Calculated properties

With RPBE-D3//r2SCAN+rVV10, we obtain for CF2 adsorbate on a bare β-Ga2O3(010) slab (intact molecule, surface coverage 0.73 nm^-2) (remark: not checked against measurements; the surface is metastable, as it has a lower form; at best metastable, as a reacted form is lower in r2SCAN+rVV10; a bond of the surface opens) an Ead (negative values indicate attraction to the surface) of -2.38 eV.

With r2SCAN+rVV10, we obtain for butanal adsorbed on TiN(111), with a full layer of O in the places of the next N (intact molecule, surface coverage 1.08 nm^-2) (remark: not checked against measurements; an idealized termination; a bond of the surface opens) an Ead (negative values indicate attraction to the surface) of -0.80 eV.

With HSE06-D3//r2SCAN+rVV10, we obtain for RuO4 adsorbed on the amorphous SiO2 surface carrying 4.1 OH per square nanometre (intact molecule, surface coverage 0.69 nm^-2) (remark: the same calculation in r2SCAN+rVV10 missed its lab check; one small patch, and a learned potential made the glass; the surface is metastable, as it has a lower form) an Ead (negative values indicate attraction to the surface) of -0.70 eV.

With HSE06-D3//r2SCAN+rVV10, we obtain for ZnEt2 adsorbed on GaN(0001), with NH2 on three in four of the top Ga atoms and NH3 on the rest (intact molecule, surface coverage 0.95 nm^-2) (remark: not checked against measurements; the slab has an unscreened polarization field) an Ead (negative values indicate attraction to the surface) of -0.60 eV.